{"formula": "Ta4WC5", "sg": "C2/m", "case": "(100) surface, film thickness 4.5 Å", "xc": "hybrid DFT (HSE06)", "remark": "doubtful", "density of states within about 0.2 eV of the Fermi level [states/eV per atom]": 0.333}
{"formula": "Hf2Ni3Cu4", "sg": "C2/m", "case": "(001) surface, 18.1 Å film", "xc": "DFT (r2SCAN)", "density of states within about 0.2 eV of the Fermi level [states/eV per atom]": 0.491}
{"formula": "MgY2Ga2", "sg": "P4/mbm", "case": "(100) surface, film thickness 14.6 Å", "xc": "DFT (PBEsol)", "density of states within about 0.2 eV of the Fermi level [states/eV per atom]": 0.829}
{"formula": "La2Ni2In", "sg": "P4/mbm", "xc": "DFT (PBEsol)", "density of states within about 0.2 eV of the Fermi level [states/eV per atom]": 0.657}
{"formula": "TiRhZn", "sg": "P-3m1", "xc": "DFT (r2SCAN)", "density of states within about 0.2 eV of the Fermi level [states/eV per atom]": 0.513}
{"formula": "Hf2Ni2Zn3", "sg": "C2/m", "xc": "DFT (LDA)", "density of states within about 0.2 eV of the Fermi level [states/eV per atom]": 0.573}
{"formula": "VSnPt2Se8", "sg": "C2/m", "case": "sheet, 1-layer-thick film", "xc": "rVV10", "density of states within about 0.2 eV of the Fermi level [states/eV per atom]": 0.439, "largest spin moment on one atom [μB]": 1.165}
{"formula": "Zr2Ag3", "sg": "I4/mmm", "case": "(110) surface, 9.5 Å film", "xc": "DFT (PBEsol)", "density of states within about 0.2 eV of the Fermi level [states/eV per atom]": 0.769}